With RPBE on r2SCAN geometries, we obtain for Bi at an Ta site in a-Ni50Ta50 (unweighted average over sites) (remark: not checked against measurements; a learned potential made the glass; only 2 sites gave a value; sites were chosen for an easy hop of the host's atom) a binding energy to a neighboring Ta vacancy (positive = attractive) of 1.00 eV. Calculations on Sb at an Ta site in a-Cu50Ta50 (unweighted average over sites) with PBEsol on r2SCAN geometries (remark: not checked against measurements; a learned potential made the glass; only 2 sites gave a value; sites were chosen for an easy hop of the host's atom) yield a binding energy to a neighboring Ta vacancy (positive = attractive) of 0.32 eV and a hopping barrier to a neighbouring vacant Ta site of 0.29 eV. With r²SCAN, we obtain for Ge at an Ta site in a-Ta40W35Si25 (unweighted average over sites) (remark: not checked against measurements; a learned potential made the glass; only 1 site gave a value; sites were chosen for an easy hop of the host's atom) a binding energy to a neighboring Ta vacancy (positive = attractive) of 0.31 eV, a hopping barrier to a neighbouring vacant Ta site of 0.13 eV and a relative activation energy for vacancy hopping vs Ta (barrier difference less binding) of -0.66 eV. With RPBE on r2SCAN geometries, we obtain for In on Ta's site in amorphous Ta50Si20N30 (mean over sites) (remark: not checked against measurements; a learned potential made the glass; sites were chosen for an easy hop of the host's atom) a binding energy to a neighboring Ta vacancy (positive = attractive) of 0.57 eV. With RPBE on r2SCAN geometries, we obtain for Hf at an Ta site in a-Ta50N32O18 (unweighted average over sites) (remark: not checked against measurements; a learned potential made the glass; sites were chosen for an easy hop of the host's atom) a binding energy to a neighboring Ta vacancy (positive = attractive) of 0.16 eV, a hopping barrier to a neighbouring vacant Ta site of 0.83 eV and a relative activation energy for vacancy hopping vs Ta (barrier difference less binding) of -0.87 eV. Calculations on Ag at an Ta site in a-Ni50Ta50 (unweighted average over sites) with PBEsol on r2SCAN geometries (remark: not checked against measurements; a learned potential made the glass; only 2 sites gave a value; sites were chosen for an easy hop of the host's atom) yield a binding energy to a neighboring Ta vacancy (positive = attractive) of 0.12 eV and a hopping barrier to a neighbouring vacant Ta site of 0.18 eV. Calculations on P at an Ta site in a-Ta4N (unweighted average over sites) with PBEsol on r2SCAN geometries (remark: not checked against measurements; a learned potential made the glass; some hops differ from the host atom's; some hops don't start from their lowest state; sites were chosen for an easy hop of the host's atom) yield a binding energy to a neighboring Ta vacancy (positive = attractive) of -0.54 eV. Calculations on Pt at an Ta site in a-Ta4N (unweighted average over sites) with PBEsol on r2SCAN geometries (remark: not checked against measurements; a learned potential made the glass; sites were chosen for an easy hop of the host's atom) yield a binding energy to a neighboring Ta vacancy (positive = attractive) of -0.06 eV, a hopping barrier to a neighbouring vacant Ta site of 1.35 eV and a relative activation energy for vacancy hopping vs Ta (barrier difference less binding) of 0.55 eV.